DFT results

- ScZr11N16 (space group C2/m, no. 12), (20-3) surface plane, slab: large: DFT (r2SCAN) fluorine adsorption energy calculated with the r²SCAN functional 0.23 eV
- BaIr2C (space group P4/mmm), (001) surface: DFT (r2SCAN) electron work function 1.58 eV
- Ti6Ga2Ge4C3 (space group C2/c): DFT (r2SCAN) rigidity modulus 90 GPa, E 222 GPa
- Co3(BO3)2 (space group Pnnm): r2SCAN+U volumetric mass density 4.66 g cm⁻³, decomposition energy ΔE_d (compound minus competing phases) 9 meV/atom